Computed values

compound  space group  case  functional  calculated band gap E$_{g}$ [eV]
MnPt$_{3}$Ni$_{12}$  No. 123  using the MnCo$_{3}$Ni$_{12}$ cell parameters  HSE  0.00
Gd$_{3}$AlO  No. 115  P = 1.5 GPa  HSE  0.00